{"formula": "Ba4VN4", "sg": "P-1", "xc": "the study of doping limits (r2SCAN, against HSE06's band edges)", "upper limit of the Fermi level under n-type doping, measured down from the CBM [eV]": -0.05, "Fermi-level limit for hole doping, measured upward from the top of the valence band [eV]": -0.57}
{"formula": "NaSiSe2", "sg": "P-1", "xc": "the study of doping limits (r2SCAN+rVV10, against HSE06's band edges)", "upper limit of the Fermi level under n-type doping, measured down from the CBM [eV]": 0.38, "Fermi-level limit for hole doping, measured upward from the top of the valence band [eV]": 0.47, "doping limit (lesser of n-type and p-type) [eV]": 0.38}
{"formula": "Cd3TeSeS", "sg": "P63mc", "xc": "the study of doping limits (r2SCAN+rVV10, against HSE06's band edges)", "upper limit of the Fermi level under n-type doping, measured down from the CBM [eV]": -0.71}
{"formula": "DyAl3C3", "sg": "Pnma", "xc": "the study of doping limits (r2SCAN+rVV10, against HSE06's band edges)", "upper limit of the Fermi level under n-type doping, measured down from the CBM [eV]": -1.46}